Simulation summary

## SBr₃ (space group Cm)
rev-vdW-DF2 results
mh* (harmonic average over directions): 2.309 m₀

## SeO₂ (space group P2₁2₁2₁), at a pressure of 1 GPa
rev-vdW-DF2 results
remark: doubtful
mh* (harmonic average over directions): 3.334 m₀

## BaMgO₂ (space group P4/nmm)
BEEF-vdW results
remark: doubtful
mh* (harmonic average over directions): 1.548 m₀

## Cs₂SI₂Br₄ (space group I4/mmm)
DFT (PBEsol) results
remark: doubtful
mh* (harmonic average over directions): 0.792 m₀

## C15H10O2 (space group P-1)
rVV10 results
mh* (harmonic average over directions): 2.261 m₀

## Sr₄SSe₃ (space group P4/mmm)
r2SCAN meta-GGA results
mh* (harmonic average over directions): 0.492 m₀

## Cd₃ZnSe₄ (space group P4̄3m)
PBEsol+D3 results
mh* (harmonic average over directions): 0.147 m₀

## ScB4Sb5 (space group I-4)
MVS results
mh* (harmonic average over directions): 0.408 m₀

## C₂₂H₂₄S₂ (space group P1̄), at a pressure of 0.5 GPa
HSE06+D3 results
remark: doubtful
mh* (harmonic average over directions): 3.134 m₀

## W₂S₃Se (space group Cm), under biaxial strain of +2.4% in the (100) plane, other dimensions fixed
GFN1-xTB (tight binding) results
remark: doubtful: it relaxed to a cell whose proportions differ from the given one's by over 8%
mh* (harmonic average over directions): 0.592 m₀
strain energy per atom: 14.03 meV per atom
half-trace of the in-plane stress tensor (compression negative): 5.160 GPa

## Zn₂Al₂N₂SO (space group Pm), fixed Zn₂Ga₂N₂SO cell
DFT (PBEsol) results
mh* (harmonic average over directions): 0.521 m₀

## skippenite (Bi₂Se₂Te) (space group R3̄m), +3.6% [0001] uniaxial strain, lateral dimensions fixed
r2SCAN+D3(BJ) results
remark: doubtful: two programs disagree under rev-vdW-DF2
mh* (harmonic average over directions): 0.681 m₀

## SiSe₂ (space group P3̄m1), biaxial ε∥ = +0.75%, (0001) plane
r2SCAN+rVV10 results
mh* (harmonic average over directions): 0.379 m₀
strain energy per atom: 1.443 meV per atom
half-trace of the in-plane stress tensor (compression negative): 1.473 GPa

## Al₄InP₂Sb₃ (space group Imm2), +1.5% [001] uniaxial strain, lateral dimensions fixed
r2SCAN meta-GGA results
mh* (harmonic average over directions): 0.228 m₀
strain energy per atom: 1.770 meV per atom
σ (uniaxial, tension positive): 1.423 GPa

## NaCaLuF6 (space group P3)
DFT (PBEsol) results
remark: doubtful
mh* (harmonic average over directions): 6.022 m₀

## YAlO₃ (space group Pnma), under biaxial strain of +1% in the (001) plane, other dimensions fixed
r2SCAN meta-GGA results
mh* (harmonic average over directions): 1.188 m₀
strain energy per atom: 2.685 meV per atom
half-trace of the in-plane stress tensor (compression negative): 4.601 GPa